DFT results

Q: What does r²SCAN give for monoclinic Ti10O13N3 (Cm, No. 8)?
A: The photon-energy span of the hyperbolic band is 0.34 eV, the chroma C* is 8, the L* colour parameter is 49, the a* is 5, the b* (yellowness/blueness) is 6 and the minimum principal-axis plasma energy ħω_p,min is 0.39 eV.

Q: What does r²SCAN give for orthorhombic VNiOSeBr (Pmmn, No. 59)?
A: The photon-energy span of the hyperbolic band is 0.17 eV, the chroma C* is 9, the L* colour parameter is 51, the a* is 3, the b* (yellowness/blueness) is -8 and the minimum principal-axis plasma energy ħω_p,min is 0.07 eV.

Q: What does r²SCAN give for AlZr6N4 (Cmcm)?
A: The photon-energy span of the hyperbolic band is 0.00 eV, the chroma C* is 4, the L* colour parameter is 76, the a* is 4, the b* (yellowness/blueness) is 1 and the minimum principal-axis plasma energy ħω_p,min is 2.31 eV.

Q: What does r²SCAN give for cubic Ni4Co25 (I-43m, No. 217)?
A: The photon-energy span of the hyperbolic band is 0.00 eV, the chroma C* is 3, the L* colour parameter is 80, the a* is 2, the b* (yellowness/blueness) is -2 and the minimum principal-axis plasma energy ħω_p,min is 5.06 eV.

Task: estimate the r2SCAN+rVV10 result for trigonal LaBa7Si16 (P-3m1, No. 164).
Answer: photon-energy span of the hyperbolic band 0.00 eV, chroma C* 2, L* colour parameter 71, a* 0.00, b* (yellowness/blueness) 2 and minimum principal-axis plasma energy ħω_p,min 2.57 eV

Task: estimate the r²SCAN result for Li2BaY4Te6 (R3m).
Answer: photon-energy span of the hyperbolic band 0.13 eV, chroma C* 21, L* colour parameter 39, a* 18, b* (yellowness/blueness) -11 and minimum principal-axis plasma energy ħω_p,min 0.37 eV

Task: estimate the r²SCAN result for tetragonal ordered Mg0.2Cd0.8Cu (P4/m, No. 83).
Answer: photon-energy span of the hyperbolic band 0.00 eV, chroma C* 12, L* colour parameter 77, a* 11, b* (yellowness/blueness) -5 and minimum principal-axis plasma energy ħω_p,min 7.93 eV

Q: What does r²SCAN give for hexagonal WTi2Mg2N5 (P63/mmc, No. 194)?
A: The photon-energy span of the hyperbolic band is 0.59 eV, the chroma C* is 6, the L* colour parameter is 58, the a* is 3, the b* (yellowness/blueness) is -5 and the minimum principal-axis plasma energy ħω_p,min is 0.54 eV.

Task: estimate the r2SCAN+D4 result for trigonal Ge4Te5 (P-3m1, No. 164).
Answer: photon-energy span of the hyperbolic band 0.00 eV, chroma C* 5, L* colour parameter 82, a* -1, b* (yellowness/blueness) -5 and minimum principal-axis plasma energy ħω_p,min 2.73 eV

Task: estimate the r²SCAN result for hexagonal ordered Sc1.5Al0.5N (P63/mmc, No. 194).
Answer: photon-energy span of the hyperbolic band 0.28 eV, chroma C* 13, L* colour parameter 72, a* 5, b* (yellowness/blueness) 12 and minimum principal-axis plasma energy ħω_p,min 1.36 eV

Q: What does r²SCAN give for cubic ordered LiIn0.5Al0.5 (F-43m, No. 216)?
A: The photon-energy span of the hyperbolic band is 0.00 eV, the chroma C* is 4, the L* colour parameter is 83, the a* is 2, the b* (yellowness/blueness) is -3 and the minimum principal-axis plasma energy ħω_p,min is 2.50 eV.

Q: What does r2SCAN+rVV10 give for monoclinic Ir2RhNi2 (Cm, No. 8)?
A: The photon-energy span of the hyperbolic band is 0.00 eV, the chroma C* is 2, the L* colour parameter is 90, the a* is 0.00, the b* (yellowness/blueness) is 2 and the minimum principal-axis plasma energy ħω_p,min is 3.90 eV.

Task: estimate the r²SCAN result for trigonal Zn3Cu11GeS15 (P31m, No. 157).
Answer: photon-energy span of the hyperbolic band 0.29 eV, chroma C* 8, L* colour parameter 55, a* -3, b* (yellowness/blueness) -7 and minimum principal-axis plasma energy ħω_p,min 0.26 eV

Task: estimate the r²SCAN result for Ti3N2 (Pnma).
Answer: photon-energy span of the hyperbolic band 0.00 eV, chroma C* 2, L* colour parameter 80, a* -1, b* (yellowness/blueness) 2 and minimum principal-axis plasma energy ħω_p,min 2.19 eV

Task: estimate the r²SCAN result for tetragonal La2C2N (I41/amd, No. 141).
Answer: photon-energy span of the hyperbolic band 0.18 eV, chroma C* 10, L* colour parameter 57, a* 0.00, b* (yellowness/blueness) 10 and minimum principal-axis plasma energy ħω_p,min 3.36 eV

Task: estimate the r²SCAN result for Li8AlN (P3m1).
Answer: photon-energy span of the hyperbolic band 0.00 eV, chroma C* 3, L* colour parameter 97, a* -2, b* (yellowness/blueness) 3 and minimum principal-axis plasma energy ħω_p,min 1.00 eV

Q: What does r²SCAN give for rhombohedral Ti7Si4N13 (R-3m, No. 166)?
A: The photon-energy span of the hyperbolic band is 0.36 eV, the chroma C* is 16, the L* colour parameter is 46, the a* is 16, the b* (yellowness/blueness) is -4 and the total solar absorptance of a smooth, flat surface is 52 %.

Q: What does r²SCAN give for monoclinic TaSe3 (P21/m, No. 11)?
A: The photon-energy span of the hyperbolic band is 0.00 eV, the chroma C* is 5, the L* colour parameter is 68, the a* is 3, the b* (yellowness/blueness) is 4 and the minimum principal-axis plasma energy ħω_p,min is 0.74 eV.

Q: What does r²SCAN give for trigonal Zr2CI2 (P-3m1, No. 164)?
A: The photon-energy span of the hyperbolic band is 0.00 eV, the chroma C* is 5, the L* colour parameter is 59, the a* is -5, the b* (yellowness/blueness) is 2 and the minimum principal-axis plasma energy ħω_p,min is 0.19 eV.

Task: estimate the r²SCAN result for CaPtSn (F-43m).
Answer: photon-energy span of the hyperbolic band 0.00 eV, chroma C* 22, L* colour parameter 64, a* 22, b* (yellowness/blueness) -3 and minimum principal-axis plasma energy ħω_p,min 5.18 eV

Task: estimate the r2SCAN+rVV10 result for rhombohedral Bi7Pb2Se (R3m, No. 160).
Answer: photon-energy span of the hyperbolic band 0.00 eV, chroma C* 2, L* colour parameter 89, a* -1, b* (yellowness/blueness) 2 and minimum principal-axis plasma energy ħω_p,min 1.58 eV